DFT results

Formula & Symmetry & Case & Functional & Remark & Result \\
\hline
zinc blende GaN with Mg on 12.5% of the cation sites and compensating vacancies on 4.17% of the N sites & - & stress-free, one quasi-random Ga42Mg6N46 cell & r²SCAN & not checked against measurements & a-axis lattice constant 4.543 angstrom \\
MoF₆ on the mono-H-terminated diamond(100)-(2×1) surface, one H per dimer atom & - & coverage 0.99 per nm², intact & rev-vdW-DF2//r2SCAN+rVV10 & not checked against measurements; the gap nearly closes, so it's sensitive to the cell and method & E_ad (negative values indicate attraction to the surface) -0.46 eV \\
the gas-phase protolysis Ir(MeCp)(chd) + N2H4 → Ir(NH2NH)(chd) + MeCpH & - & MeCpH: 1-methylcyclopentadiene, chd: 1,3-cyclohexadiene & ωB97M-V//ωB97X-D3(BJ) & - & Eckart tunneling coefficient of the highest-lying transition state at 100 °C 1; Eckart tunneling coefficient of the highest-lying transition state at 200 °C 1; Eckart tunneling coefficient of the highest-lying transition state at 300 °C 1; Eckart tunneling coefficient of the highest-lying transition state at 400 °C 1 \\
amorphous Si₂N₂O surface with 1.7 NH₂/nm², 3.4 OH/nm² and 3.4 NH/nm² & - & etch step (*NH)2(*O)SiF + H2O(g) → (*NH)(*O)SiF(OH) + *NH2 (H2O breaking the Si-N back bond), at the Si that starts bonded to F at 1.59, O at 1.64, N at 1.69 and N at 1.71 Å, whose 1.71 Å bond breaks, 1.18 nm² cell & r2SCAN+rVV10 & not checked against measurements; one patch of a glass that a learned potential made; one site of one small amorphous model; the surface is metastable, as it has a lower form & binding energy of the reactant to the surface (negative if bound) -0.59 eV \\
hydroxylated monoclinic ZrO₂(1̄11) with 4.5 bridging OH nm⁻² & - & reaction [C4H10O3P]H* + Hf(NMe2)4 → [C4H10O3P]Hf(NMe2)3* + HNMe2 (Hf(NMe2)4 = tetrakis(dimethylamido)hafnium) at a full inhibitor layer of butylphosphonic acid (bound by BuPO3H2 + OH* → PC4H10O3* + H2O; 4.5 per nm²), less one molecule per cell,, 1.33 nm² cell & r2SCAN+rVV10 & the reference layer relaxed to a lower form & transition-state Bader charge of the reacting O atom -1.48 e; transition-state Bader charge of the reacting H atom 0.59 e; transition-state Bader charge of the reacting Hf atom 2.40 e; transition-state Bader charge of the reacting N atom -1.26 e \\
Si-terminated C49-TiSi₂(021) slab (cell edges a < c < b) with adsorbed SiH₃SiHSiH₃ & - & - & rev-vdW-DF2 & - & net Bader charge of the adsorbate -0.30 e; adsorption-induced work function shift Δφ for a surface area of 1.36 nm² per adsorbate -0.26 eV; wavenumber of the stiffest harmonic adsorbate mode 2164 cm⁻¹ \\
a Si dangling bond (backed by two Si and one Ge) with added H near the interface of HfO2/SiO2 on Si0.5Ge0.5(001) strained to Si & - & 0.6 Å into the Si0.5Ge0.5 from interface 4, the lower (001) face of Si0.5Ge0.5 against SiO2 & HSE06 & one site in one model; a lower structure may be missing; this method missed its lab check & H binding energy at fixed charge state q = 0 (free-atom reference, positive = bound) 3.30 eV; energy released on binding a free H atom when E_F lies at the top of the Si₀.₅Ge₀.₅ valence band 3.30 eV; energy gain on capture of a neutral H atom from vacuum (Fermi level at the centre of the Si₀.₅Ge₀.₅ gap, positive if exothermic) 3.22 eV; H binding energy relative to the gas-phase atom (positive when bound, electron chemical potential at the Si₀.₅Ge₀.₅ CBM) 2.85 eV \\
clean W(110) surface & - & reaction SiMe2(C2H4CF3)(NMe2) → SiC6H13NF3* + CH3* (SiMe2(C2H4CF3)(NMe2) = (dimethylamino)dimethyl(3,3,3-trifluoropropyl)silane), 1.13 nm² cell & RPBE//r2SCAN+rVV10 & r2SCAN+rVV10 missed its lab check on barriers & activation barrier relative to the adsorbed state 0.92 eV; energy of the transition state with respect to the separated reactants 1.66 eV \\
β-Ga₂O₃ & No. 12 & Nb(Ga) defect, on the 4i site with 6 O neighbours at a mean 2.00 Å & r2SCAN with HSE06 band edges & a lower state may be missing; such peaks were too low in GaN & vertical emission energy for radiative hole capture by the +1 state 2.08 eV \\
atomic O adsorbed on fluorinated monoclinic HfO2(001), with 7.6 bridging F per nm² & - & coverage 0.95 per nm² & RPBE-D3//r2SCAN+rVV10 & not checked against measurements; one of several forms of this termination; the surface is metastable, as it has a lower form & E_ad (negative values indicate attraction to the surface) -1.75 eV; energy of adsorption from half an isolated O₂ molecule 1.14 eV \\
F in place of one Sc atom 4.8 Å below the Sc-terminated ScSi(010) surface & - & axes c < a < b, F relaxes off the site & rev-vdW-DF2 & this method missed its lab check on pure metals & substitution energy of F for Sc (F referenced to gas-phase HF minus ½ H₂, Sc to solid Sc) 2.37 eV \\
amorphous mixed oxide of indium, gallium and zinc in the atomic proportions 1:2:1 & - & Zn atom (neighbours O at 1.92, 1.94 and 2.01 Å; H at 1.67 Å; nearest metal Zn at 2.98 Å; 1.67 Å from the defect) at interstitial H (charge -1; as H on metal; nearest metals Zn at 1.7 Å, Ga at 1.9 Å, Zn at 2.6 Å, Ga at 2.9 Å and In at 3.0 Å) & LAK on r2SCAN geometries & such values missed their lab check; a learned potential made the glass; usually not the lowest form at this charge; includes a lasting rearrangement of the glass; the sign means little, as η is near 1 & electric quadrupole interaction constant C_Q(⁶⁷Zn) 18.9 MHz; η (EFG) 0.89 \\